Computed values

rev-vdW-DF2 predicts that the band of the C-H stretch of CH3 bonded to N (the higher in wavenumber of 2 such; 4 modes per cell) at the reacting site after the step O-SiMe3* + Sn(NMe2)4 → O-Sn(NMe2)3* + SiMe3(NMe2) (earlier: SiMe3(NMe2) binds at O-H and loses NMe2 as HNMe2) on α-cristobalite SiO2(101) with 4.9 single silanols per nm² (1.6 nm² cell) (remark: not checked against measurements; the product may have lower forms) has an IR intensity per cell with the field normal to the surface of 15 km/mol.
DFT (PBEsol) gives the band of the symmetric Mo-F stretch of F bonded to Mo (one mode per cell) at the reacting site before the step O-H* + (O)2MoF4* → (O)3MoF3* + HF (earlier: MoF6 binds at O-H and loses F as HF, then the grafted group loses F as HF to another O-H) on hydroxylated alpha-Al<sub>2</sub>O<sub>3</sub> (0001) carrying 15.3 × 10¹⁴ bridging OH/cm² (simulation cell of 1.4 nm²) (remark: not checked against measurements; less sure, as it couples to atoms that were held) an IR intensity per cell with the field normal to the surface of 40 km/mol.
rev-vdW-DF2 gives the band of the rock of NH2 bonded to Si (5 modes per cell) at the reacting site before the step Ru(dmbd)(CO)3 → Ru(dmbd)(CO)2* + CO (dmbd = 2,3-dimethylbutadiene) on NH<sub>2</sub>/NH-terminated β-Si<sub>3</sub>N<sub>4</sub>(0001) (6.0 NH<sub>2</sub> nm⁻², 6.0 NH nm⁻²) (simulation cell of 1.5 nm²) (remark: not checked against measurements) an IR intensity per cell with the field normal to the surface of 6.7 km/mol.
r2SCAN+rVV10 gives the band of the symmetric Ru-C stretch of CH2 bonded to three Ru (one mode per cell) at the reacting site after the step Me* → CH2* + H* (earlier: Me is adsorbed alone) on adsorbate-free Ru(0001) (simulation cell of 1.0 nm²) (remark: not checked against measurements; the product may have lower forms) an IR intensity per cell with the field normal to the surface of 0.0 km/mol.
r2SCAN+rVV10 predicts that the band of the Ge-N stretch of N bonded to two C and Ge (one mode per cell) at the reacting site after the step SiMe3(NMe2) → SiMe3* + NMe2* on clean Ge(100)-p(2×2) with buckled dimers (simulation cell of 1.3 nm²) (remark: not checked against measurements; the product may have lower forms) has an IR intensity per cell with the field normal to the surface of 3.7 km/mol.
DFT (PBEsol) gives the band of the bend of OH bonded to Ga and W (the 3rd highest in wavenumber of 3 such; one mode per cell) at the reacting site after the step O-WF5* + H2O → O-WF4(OH)* + HF (earlier: WF6 binds at O-H and loses F as HF) on amorphous InGaZnO<sub>4</sub> with 6.9 OH/nm² (simulation cell of 1.2 nm²) (remark: not checked against measurements; one small patch, and a learned potential made the glass; the product may have lower forms) an IR intensity per cell with the field normal to the surface of 8.5 km/mol.
r2SCAN+rVV10 gives the band of the bend of OH bonded to Si (the lower in wavenumber of 2 such; 10 modes per cell) at the reacting site before the step O-H* + HfCl4 → O-HfCl3* + HCl on 4H-SiC(0001) passivated with one OH group per surface silicon (simulation cell of 1.0 nm²) (remark: not checked against measurements; an idealized termination) an IR intensity per cell with the field normal to the surface of 5.2 km/mol.
r2SCAN+rVV10 predicts that the band of the Hf-O stretch of OH bonded to Hf and Zr (mixed with the bend of OH bonded to Hf and Zr; Hf-O stretch of O bonded to Hf and two Zr; one mode per cell) at the reacting site after the step O-H* + HfCl4 → O-HfCl3* + HCl on hydroxylated monoclinic ZrO2(-111), with 4.5 bridging OH per nm² (1.3 nm² cell) (remark: not checked against measurements; the product may have lower forms; less sure, as it couples to atoms that were held) has an IR intensity per cell with the field normal to the surface of 0.0 km/mol.
DFT (PBEsol) predicts that the band of the umbrella of CH3 bonded to Si (3 modes per cell) at the reacting site after the step SiMe3(NMe2) → SiMe3* + NMe2* on adsorbate-free Al(111) (simulation cell of 1.1 nm²) (remark: not checked against measurements; the product may have lower forms) has an IR intensity per cell with the field normal to the surface of 1.4 km/mol.
DFT (PBEsol) predicts that the band of the O-H stretch of OH bonded to Hf (one mode per cell) at the reacting site before the step O-H* + HfCl4 → O-HfCl3* + HCl on amorphous HfO<sub>2</sub> with 6.7 OH/nm² (simulation cell of 1.2 nm²) (remark: not checked against measurements; one small patch, and a learned potential made the glass) has an IR intensity per cell with the field normal to the surface of 12 km/mol.
DFT (PBEsol) gives the band of the skeletal bend at Mo bonded to Cl and three O (mixed with the skeletal bend at Ga bonded to three As and O; one mode per cell) at the reacting site after the step O-H* + MoO2Cl2 → O-MoO2Cl* + HCl on (110) face of GaAs whose topmost Ga atoms each carry one OH and whose topmost As atoms each carry one H (simulation cell of 1.4 nm²) (remark: not checked against measurements; the product may have lower forms; rough, from few k-points) an IR band intensity per simulation cell (sum over both field directions parallel to the surface) of 27 km/mol.
rev-vdW-DF2 gives the band of the symmetric stretch of H bonded to B and Ge (one mode per cell) at the reacting site after the step B2H6(g) → BH3* + BH3(g) (at two bonded surface atoms (bare Ge and bare Ge)) on otherwise H-covered Si(110) (1.3 nm² cell) (remark: not checked against measurements; the product may have lower forms) an IR intensity per cell with the field normal to the surface of 6.2 km/mol.